{"formula": "Ag2KSbS4(001)", "sg": "I-42m, #121", "xc": "r2SCAN meta-GGA", "surface formation energy [J m⁻²]": 0.2}
{"formula": "Zn12Ni5Sr2", "sg": "R-3m, #166", "xc": "r2SCAN meta-GGA", "magnetic moment [μ_B/atom]": 0.0}
{"formula": "Al3AuHf2(01-12)", "sg": "R-3m, #166", "xc": "r2SCAN meta-GGA", "surface formation energy [J m⁻²]": 1.9}
{"formula": "Bi2BaO4", "sg": "C2/m, #12", "case": "beryllium in an interstitial position (Be(i))", "xc": "the study of a defect (r²SCAN+rVV10, against HSE06's band edges)", "mid-gap defect formation energy in the most favourable chemical-potential limit [eV]": 0.92, "interstitial E_f at E_F = E_g/2 (elemental chemical potential) [eV]": -2.83}